DFT results

With MACE-MPA-0 (machine-learned potential), we obtain for YVN2 (P6_3/mmc) a C44 of 38.80 GPa, a ν_VRH of 0.316, a longitudinal sound velocity v_l (polycrystalline) of 6.420 km/s, a transverse wave speed c_T in a polycrystalline solid of 3.332 km/s and an elastic-constant Debye temperature T_D of 495.8 K.
Calculations on MgScNO (P4/mmm) with hybrid DFT (HSE06) yield a C44 of 163.6 GPa, a ν_VRH of 0.192, a longitudinal sound velocity v_l (polycrystalline) of 9.941 km/s, a transverse wave speed c_T in a polycrystalline solid of 6.140 km/s and an elastic-constant Debye temperature T_D of 920.2 K.